{"formula": "cubic BN", "sg": "F-43m, No. 216", "case": "B recoil, bonded to 4 N, 184-atom cell at 0 K, kicked along [0.27 -0.77 1], 48° from pointing at a bonded neighbour, on a line that passes 0.6 Å from the B atom 2.5 Å ahead, one trajectory after a recoil of 117 eV", "xc": "r²SCAN molecular dynamics", "PKA kinetic energy at t = 1.98 fs [eV]": 108.35, "PKA kinetic energy at t = 2.99 fs [eV]": 102.23, "PKA kinetic energy at t = 4.57 fs [eV]": 79.74, "PKA kinetic energy at t = 6.99 fs [eV]": 57.22, "PKA kinetic energy at t = 10.09 fs [eV]": 52.65, "PKA kinetic energy at t = 15.13 fs [eV]": 24.66}
{"formula": "WSe2", "case": "W recoil, 2H polytype, bonded to 6 Se, 150-atom cell at 0 K, at r2SCAN+rVV10's lattice, kicked along [-1 0.5 0.5 0.29], 24° from pointing at a bonded neighbour, on a line that passes 1.0 Å from the Se atom 2.3 Å ahead, one trajectory after a recoil of 35.7 eV", "xc": "r²SCAN molecular dynamics", "PKA kinetic energy at t = 8.6 fs [eV]": 32.24, "PKA kinetic energy at t = 12.52 fs [eV]": 28.03, "PKA kinetic energy at t = 19.11 fs [eV]": 19.20, "PKA kinetic energy at t = 28.5 fs [eV]": 12.57, "PKA kinetic energy at t = 41.65 fs [eV]": 9.46, "PKA kinetic energy at t = 63.11 fs [eV]": 6.14}
{"formula": "Si2N2O", "case": "O recoil, sinoite structure, axes c < b < a, bonded to 2 Si, 200-atom cell at 0 K, kicked about 3° off [001], 79° from pointing at a bonded neighbour, on a line that passes 0.2 Å from the O atom 4.8 Å ahead, one trajectory after a recoil of 17.2 eV", "xc": "r²SCAN molecular dynamics", "remark": "may be off, as a trajectory didn't conserve energy well", "PKA kinetic energy at t = 314.87 fs [eV]": 0.30}
{"formula": "MoS2", "case": "S recoil, 2H polytype, bonded to 3 Mo, 150-atom cell at 0 K, at r2SCAN+rVV10's lattice, kicked along [0.8 -1 0.2 -0.14], 60° from pointing at a bonded neighbour, on a line that passes 1.4 Å from the S atom 2.8 Å ahead, one trajectory after a recoil of 13.1 eV", "xc": "r²SCAN molecular dynamics", "PKA kinetic energy at t = 3.82 fs [eV]": 12.47, "PKA kinetic energy at t = 5.12 fs [eV]": 12.03, "PKA kinetic energy at t = 7.79 fs [eV]": 10.93, "PKA kinetic energy at t = 12.08 fs [eV]": 9.04, "PKA kinetic energy at t = 18.51 fs [eV]": 6.94, "PKA kinetic energy at t = 27.61 fs [eV]": 5.60}
{"formula": "Sb2Te3", "case": "Te recoil, tetradymite structure, bonded to 3 Sb, 140-atom cell at 0 K, at r2SCAN+rVV10's lattice, kicked along [0.68 -1 0.32 0.05], 28° from pointing at a bonded neighbour, on a line that passes 1.2 Å from the Te atom 4.1 Å ahead, one trajectory after a recoil of 18.8 eV", "xc": "r²SCAN molecular dynamics", "PKA kinetic energy at t = 80.44 fs [eV]": 1.96, "PKA kinetic energy at t = 116.43 fs [eV]": 0.76, "PKA kinetic energy at t = 180.17 fs [eV]": 0.17, "PKA kinetic energy at t = 262.5 fs [eV]": 0.35, "PKA kinetic energy at t = 397.5 fs [eV]": 0.43, "PKA kinetic energy at t = 592.5 fs [eV]": 0.18}